DFT results

Formula	Space group	System	Theory	Remark	Theoretical band gap [eV]
monoclinic aluminum orthoniobate	-	shear strain of +3% between the [100] and [010] directions	DD-RSH-CAM	-	6.80
GeTiSe3	R-3	-	sX-LDA	doubtful: a missing or small moment may come from starting with too little spin, or none	0.00
Na2Al2As3	P21/c	-	HISS	-	2.14
CBr2Se4	Pna21	-	GW (G0W0 from r2SCAN)	-	2.70
SrMg2Ti2O7	P1	ordering with Cm symmetry, 67% of pairs unlike	HSE	-	2.27
Sr3ZnO4	Amm2	-	GGA-PBEsol	-	1.79
PdAuAgSn2	P3m1	-	GGA-PBEsol	-	0.00
K4NaLiB2P4	Cm	pressure: 1 GPa	DFT-LDA	-	1.69